Calculated properties

Calculations on the (102) surface of InSbS3 (space group Pnma) (S termination above InSbS) with r²SCAN+rVV10 yield an occupied surface-state level above the bulk VBM of 0.11 eV, a bulk CBM minus lowest unoccupied surface-state energy of 0.15 eV and a mean in-plane tensile surface stress of 0.2 N/m.
With DFT-r2SCAN, we obtain for the (0001) surface of lithium antimony hexafluoride (space group R-3) (a half layer of Li termination above 3 F) an occupied surface-state level above the bulk VBM of 0.48 eV and a mean in-plane tensile surface stress of -0.2 N/m.
Calculations on the (010) surface of ZrCa2Si4O12 (space group P21/m) (a half layer of CaZr termination above 2 O) with DFT-r2SCAN yield an occupied surface-state level above the bulk VBM of 0.46 eV, a bulk CBM minus lowest unoccupied surface-state energy of 1.48 eV and a mean in-plane tensile surface stress of -0.6 N/m.
With DFT-r2SCAN, we obtain for the (10-11) surface of NbLi2F6 (space group P-31m) (F termination above F and Li) an occupied surface-state level above the bulk VBM of 0.22 eV and a mean in-plane tensile surface stress of 0.3 N/m.
With r²SCAN+rVV10, we obtain for the (100) surface of In2TeSe4 (space group I4/m) (Se termination above Se and In2Te) an occupied surface-state level above the bulk VBM of 0.22 eV and a mean in-plane tensile surface stress of 0.1 N/m.
Calculations on the (10-1) surface of C3H6N7NaO2 (space group C2/c) (a half layer of Na termination above N) with r²SCAN+rVV10 yield an occupied surface-state level above the bulk VBM of 0.14 eV and a mean in-plane tensile surface stress of 0.5 N/m.
With r²SCAN+rVV10, we obtain for the (101) surface of Cs2Bi2MnS5 (space group Pnma) (ending in S over Mn) an occupied surface-state level above the bulk VBM of 0.26 eV and a mean in-plane tensile surface stress of 0.3 N/m.
With DFT-r2SCAN, we obtain for the (102) surface of chalcopyrite CuAlS2 (space group I-42d) (ending in CuAlS2 over CuAlS2) an occupied surface-state level above the bulk VBM of 0.38 eV, a bulk CBM minus lowest unoccupied surface-state energy of 0.77 eV and a mean in-plane tensile surface stress of 0.3 N/m.
Calculations on the (0001) surface of SnSrSi3O9 (space group P-6c2) (a half layer of SrSn termination above 3 O) with DFT-r2SCAN yield an occupied surface-state level above the bulk VBM of 0.67 eV and a mean in-plane tensile surface stress of 0.3 N/m.
With DFT-r2SCAN, we obtain for the (100) surface of Ti2CuLa5O7S5 (space group Pnma) (S termination above O) an occupied surface-state level above the bulk VBM of 0.48 eV, a bulk CBM minus lowest unoccupied surface-state energy of 0.15 eV and a mean in-plane tensile surface stress of -0.1 N/m.
Calculations on the (001) surface of SrGe2B2O8 (space group Pnma) (Ge2O2 termination above O) with DFT-r2SCAN yield an occupied surface-state level above the bulk VBM of 0.65 eV and a mean in-plane tensile surface stress of 1.0 N/m.
Calculations on the (11-20) surface of Zn2CaF6 (space group P-31m) (2 F termination above F) with DFT-r2SCAN yield an occupied surface-state level above the bulk VBM of 0.38 eV and a mean in-plane tensile surface stress of 0.6 N/m.
Calculations on the (101) surface of perovskite CrMn2SbO6 (O termination above O and O) with r²SCAN+U yield an occupied surface-state level above the bulk VBM of 0.52 eV, a bulk CBM minus lowest unoccupied surface-state energy of 0.70 eV and a mean in-plane tensile surface stress of -0.6 N/m.
Calculations on the (01-4) surface of NbSbF10 (space group P-1) (4 F (out of 7 F) termination above 3 F (out of 7 F) and Nb2Sb2F6) with r²SCAN+rVV10 yield an occupied surface-state level above the bulk VBM of 0.54 eV, a bulk CBM minus lowest unoccupied surface-state energy of 0.36 eV and a mean in-plane tensile surface stress of 0.0 N/m.
With DFT-r2SCAN, we obtain for the (001) surface of palladium(II) diphosphate (space group C2/c) (a half layer of Pd termination above 2 O) an occupied surface-state level above the bulk VBM of 0.17 eV, a bulk CBM minus lowest unoccupied surface-state energy of 0.12 eV and a mean in-plane tensile surface stress of 0.2 N/m.
Calculations on the (0001) surface of IrMnSrO6 (space group P312) (a half layer of Sr termination above 3 O) with r²SCAN+U yield an occupied surface-state level above the bulk VBM of 0.14 eV and a mean in-plane tensile surface stress of -0.9 N/m.